MgZrSb, (100) slab, ~11 Å thick, indexed on the ordered crystal's axes, outermost Mg replaced by Zn by r2SCAN => vacuum work function 3.93 eV